First-principles data

Crystal  Symmetry  Case  Theory  Remark  Result
tantalum trialuminide (TaAl$_{3}$)  No. 139  (101) surface, relaxed 1×1 D0_22 slab (17.5 Å thick, Al-terminated both sides, cut at a 0.87 Å layer gap), one face, the Ta atom lying 1.65 Å below the outermost atom  DFT (r2SCAN)  r2SCAN probably overstates the clean faces' magnetism  outward relaxation relative to the bulk-terminated position 0.01 Å; lateral atomic relaxation from the bulk-truncated position 0.00 Å; QTAIM atomic charge -1.22 e; d$_{min}$(Ta-Al) 2.715 Å; site-resolved magnetic moment 0.06 Bohr magnetons
Sr single atom + V_Se(top) in free-standing 1H-MoSe$_{2}$ monolayer  -  adsorption geometry, approach from the underside  r2SCAN+rVV10  -  Bader partial charge of strontium 1.53 e; Hirshfeld-partitioned spin magnetization on Sr 0.00 Bohr magnetons; net spin moment 2 Bohr magnetons; d$_{min}$(Sr–Se) 2.87 Å; d$_{min}$(Sr–Mo) 3.62 Å